DFT results

## Nb2MnFeIr2Al2 (P-4m2, tetragonal)
PBEsol+DMFT results
largest lasting moment of a d shell in the paramagnet: 1.045 μB
largest instantaneous moment of a d shell: 1.899 μB
mass enhancement of the quasiparticles: 2.505

## MnPt7 (R-3m, rhombohedral)
PBEsol+DMFT results
largest lasting moment of a d shell in the paramagnet: 4.160 μB
largest instantaneous moment of a d shell: 4.240 μB

## Fe2NiZnC (P4/mmm, tetragonal), constrained to the Fe2NiZnN lattice
PBEsol+DMFT results
largest lasting moment of a d shell in the paramagnet: 1.133 μB
largest instantaneous moment of a d shell: 1.977 μB
mass enhancement of the quasiparticles: 2.783

## Ca2Fe2N3 (C2/m, monoclinic)
PBEsol+DMFT results
largest lasting moment of a d shell in the paramagnet: 0.881 μB
largest instantaneous moment of a d shell: 2.102 μB
mass enhancement of the quasiparticles: 1.908

## delta′-Ti2N, biaxial ε∥ = +0.75%, (110) plane
PBEsol+DMFT results
largest lasting moment of a d shell in the paramagnet: 0.039 μB
largest instantaneous moment of a d shell: 1.558 μB
mass enhancement of the quasiparticles: 1.202

## MgLa2Co2 (Cmmm, orthorhombic)
PBEsol+DMFT results
largest lasting moment of a d shell in the paramagnet: 0.384 μB
largest instantaneous moment of a d shell: 1.478 μB
mass enhancement of the quasiparticles: 1.444

## CoPd2Zn (P4mm)
PBEsol+DMFT results
largest lasting moment of a d shell in the paramagnet: 1.524 μB
largest instantaneous moment of a d shell: 1.795 μB
mass enhancement of the quasiparticles: 6.500

## ZrCo2Al (Fm-3m)
PBEsol+DMFT results
largest lasting moment of a d shell in the paramagnet: 0.389 μB
largest instantaneous moment of a d shell: 1.432 μB
mass enhancement of the quasiparticles: 1.737

## Co2Cu3Al4 (Pmmm, orthorhombic)
PBEsol+DMFT results
largest lasting moment of a d shell in the paramagnet: 1.204 μB
largest instantaneous moment of a d shell: 1.685 μB
mass enhancement of the quasiparticles: 3.336

## TaRh2B4 (Immm), on the lattice of TaCo2B4
PBEsol+DMFT results
largest lasting moment of a d shell in the paramagnet: 0.044 μB
largest instantaneous moment of a d shell: 1.240 μB
mass enhancement of the quasiparticles: 1.043

## Mn5Ga2Ge (I-4m2, tetragonal)
PBEsol+DMFT results
remark: not the ground state
largest lasting moment of a d shell in the paramagnet: 2.282 μB
largest instantaneous moment of a d shell: 2.824 μB

## HfTiSb (P-62m, hexagonal)
PBEsol+DMFT results
largest lasting moment of a d shell in the paramagnet: 0.290 μB
largest instantaneous moment of a d shell: 1.688 μB
mass enhancement of the quasiparticles: 1.208

## ordered Nb0.75Ta0.25Mo (P4/mmm, tetragonal)
PBEsol+DMFT results
largest lasting moment of a d shell in the paramagnet: 0.082 μB
largest instantaneous moment of a d shell: 1.755 μB
mass enhancement of the quasiparticles: 1.089

## Hf2Co7 (C2/m, monoclinic)
PBEsol+DMFT results
largest lasting moment of a d shell in the paramagnet: 0.593 μB
largest instantaneous moment of a d shell: 1.539 μB
mass enhancement of the quasiparticles: 1.844

## KPdF6 (R-3m, rhombohedral), ε = -3.6% along [1-100], all other strain components zero
PBEsol+DMFT results
largest lasting moment of a d shell in the paramagnet: 0.735 μB
largest instantaneous moment of a d shell: 1.387 μB

## V2Fe3Sn3 (Pmmm, orthorhombic)
PBEsol+DMFT results
largest lasting moment of a d shell in the paramagnet: 1.907 μB
largest instantaneous moment of a d shell: 2.319 μB
mass enhancement of the quasiparticles: 3.642